Simulation summary

ordered Si0.5Ge0.125Sn0.375 [P2, #3] / r2SCAN+SOC / V/N 25.5 Å^3/atom